{"compound": "TiSiO4", "space_group": "#5", "system": "+1% equibiaxial strain in (001)", "method": "rigid-ion Morse (force field)", "energy relative to the unstrained cell [meV/atom]": 2.411, "mean in-plane stress, positive in tension [GPa]": 1.931}